a free-standing (001) film of 6 cation layers cut from monoclinic (P21/c) HfO2, with 1 × (O replaced by 2 F) on each face per 26 Å² cell
functional: r2SCAN+rVV10
remark: not checked against measurements
mean bond distance from surface F to its 2 nearest-neighbor cations: 2.13 angstrom
Bader partial charge averaged over surface fluorine atoms bridging 2 cations: -0.75 e
mean bond distance from surface O to its 2 nearest-neighbor cations: 1.96 angstrom
Bader partial charge averaged over surface oxygen atoms bridging 2 cations: -1.23 e
mean bond distance from surface O to its 3 nearest-neighbor cations: 2.08 angstrom
Bader partial charge averaged over surface oxygen atoms bridging 3 cations: -1.30 e